Simulation summary

| Crystal | Symmetry | Case | Functional | Electronic density of states near the Fermi level (within about 0.2 eV) [states/eV per atom] |
|---|---|---|---|---|
| Ta4VMn5 | P4/mmm, no. 123 | (001) biaxial strain, ε = -1% | LDA | 0.321 |
| TiCuSiP | P4/nmm, no. 129 | using the ZrCuSiP cell parameters | HSE06 | 0.197 |